Compound	Symmetry	Method	Result
Rh3Sc2Si	P63/mmc	r²SCAN	mean Bader basin volume V_Bader of Sc 10.8 Å³; mean Bader basin volume V_Bader of Rh 19.8 Å³; mean Bader basin volume V_Bader of Si 12.7 Å³
U(PO4)Cl	Cmcm	r²SCAN+U	mean Bader basin volume V_Bader of U 16.9 Å³; mean Bader basin volume V_Bader of P 2.8 Å³; mean Bader basin volume V_Bader of O 15.2 Å³; mean Bader basin volume V_Bader of Cl 28.0 Å³